clean (100)-oriented tungsten surface, one impact of a neutral 25 eV He atom, normally incident, aimed 1.21 Å from one top-layer W atom and 1.58 Å from another, substrate temperature 0 K, depths relative to the highest substrate atom, negative above it by r²SCAN molecular dynamics (remark: the slab is thin for this impact; one trajectory, not a mean) => instantaneous penetration depth of the projectile at 0.4 fs -3.27 Å, instantaneous penetration depth of the projectile at 2.3 fs -2.62 Å, instantaneous penetration depth of the projectile at 4.1 fs -1.97 Å, instantaneous penetration depth of the projectile at 6 fs -1.32 Å, instantaneous penetration depth of the projectile at 8 fs -0.68 Å, instantaneous penetration depth of the projectile at 10.3 fs -0.05 Å
rearranged configuration of F- and NH-bearing amorphous Si3N4, one impact of a neutral 50 eV Ar atom, perpendicular impact on a slab at 0 K, lateral offsets of 0.33 Å from H lying 1.0 Å below the uppermost host atom and 0.78 Å from N lying 1.8 Å below it, depth negative above that atom by r²SCAN molecular dynamics (remark: the slab is thin for this impact; one trajectory, not a mean; a learned potential made the glass) => instantaneous penetration depth of the projectile at 24 fs 1.22 Å, instantaneous penetration depth of the projectile at 30.1 fs 1.80 Å, instantaneous penetration depth of the projectile at 44.2 fs 2.92 Å, instantaneous penetration depth of the projectile at 77.4 fs 3.44 Å, instantaneous penetration depth of the projectile at 198.6 fs 4.27 Å, instantaneous penetration depth of the projectile at 279.6 fs 4.47 Å
amorphous SiO2 functionalized with 2.1 trimethylsilyloxy and 2.1 OH groups per nm², one impact of a neutral 25 eV Ar atom, incidence: normal, impact parameters: 1.65 Å (H, 1.5 Å above origin) and 0.92 Å (O, 1.2 Å below origin), slab temperature: 0 K, depth origin: topmost host atom, positive downward by r²SCAN molecular dynamics (remark: one trajectory, not a mean; a learned potential made the glass) => instantaneous penetration depth of the projectile at 37.4 fs -0.13 Å, instantaneous penetration depth of the projectile at 40 fs 0.10 Å, instantaneous penetration depth of the projectile at 77 fs 1.96 Å, instantaneous penetration depth of the projectile at 136.3 fs 3.03 Å, instantaneous penetration depth of the projectile at 225 fs 3.13 Å, instantaneous penetration depth of the projectile at 330.9 fs 1.05 Å
fluorinated monoclinic HfO2(-111) surface with 18.3 F atoms per nm², one impact of a neutral 25 eV Kr atom, incidence: normal, impact parameters: 1.14 Å (F, 1.0 Å above origin) and 1.30 Å (Hf, 0.5 Å below origin), slab temperature: 0 K, depth origin: topmost host atom, positive downward by r²SCAN molecular dynamics (remark: one trajectory, not a mean) => instantaneous penetration depth of the projectile at 1.3 fs -4.13 Å, instantaneous penetration depth of the projectile at 9.8 fs -3.48 Å, instantaneous penetration depth of the projectile at 18.4 fs -2.84 Å, instantaneous penetration depth of the projectile at 27.1 fs -2.22 Å, instantaneous penetration depth of the projectile at 38.7 fs -1.52 Å, instantaneous penetration depth of the projectile at 52.8 fs -0.87 Å